CaSbS2Br in C2/m, #12; r²SCAN+rVV10; average volume per atom 26.6 A^3/atom
SrLaZnRuO6 in Pc, #7; HSE06 hybrid DFT; net spin moment 0.00 μ_B/atom